DD-PBE0 on HSE06 geometries gives interstitial Y in diamond cubic Si (Fd-3m) (charge 0, spin 3/2, about Td symmetry, nucleus: Si with 4 Si at 2.35 to 2.36 Å, 8.07 Å from the atom with the most spin, mean of 24 alike) (remark: the ground state is unsure; probably depends on the cell's size) a Voronoi spin population of the atom of 0.008 electrons.